DFT results

1. α-quartz SiO2 [P3221], P on Si's site next to a vacancy of O, charge 0, spin 1/2, about C1 symmetry, nucleus: O with 2 Si at 1.61 to 1.64 Å, 1.64 Å from the atom with the most spin, the lower in isotropic coupling's size of 2 such: r²SCAN on HSE06 geometries quadrupole coupling eQVzz/h of ¹⁷O -5.34 MHz, net spin on the atom (in its Voronoi cell) 0.017 electrons
2. monoclinic HfO₂ [P2₁/c, monoclinic], chromium substituting for hafnium (Cr_Hf), charge -2, spin 2, about C1 symmetry, nucleus: O with 3 Hf at 2.06 to 2.15 Å, 2.71 Å from the atom with the most spin: DD-PBE0 on HSE06 geometries (remark: the sign means little, as η is near 1) quadrupole coupling eQVzz/h of ¹⁷O -0.64 MHz